DFT results

Calculations on luzonite-type In0.25Ga0.75As(210) surface (terminated by As over InGa, from the bulk band edges) with HSE yield a VBM depth below vacuum of 4.79 eV.
Calculations on S on O's site in CoBO3 (space group R-3c) with HSE yield a trap level E_t − E_v (+/0) of 1.40 eV and a trap depth E_c − E_t (+/0) of 1.87 eV.
Calculations on the (001) surface of Na3In(PO4)2 (space group C2/m) (ending in half a plane of Na over O, from the bulk band edges) with HSE yield a VBM depth below vacuum of 6.61 eV.
Calculations on BaIrIn2(001) surface (space group Cmcm) (terminated by In over BaIr) with r²SCAN yield a surface energy γ of 0.81 J/m^2.